DFT-r2SCAN gives LiSbO3 (R3c) (metal: Li, role: cathode) an average voltage vs. Li down to 1.5 V of 2.09 V, a lithium storage capacity with a lower cutoff voltage of 1.5 V of 303 mAh/g and a volume expansion on discharge to 1.5 V vs. Li metal of 50 %.